Computed values

rVV10 predicts that W₂VSe₄Te₂ (space group P3m1, #156) ((0001)-plane biaxial strain: -2%) has an out-of-plane strain normal to (0001) of 1.058 %.

r2SCAN gives La₅Y₃Sb₈ (space group R3̄m, #166) ((0001)-plane biaxial strain: +2.25%) an out-of-plane strain normal to (0001) of -2.058 %.